## Li3CdIr4Rh4Al4 (space group P-43m, No. 215)
DFT (r2SCAN) results
remark: doubtful
density of states within about 0.4 eV of the Fermi level: 0.521 states/eV per atom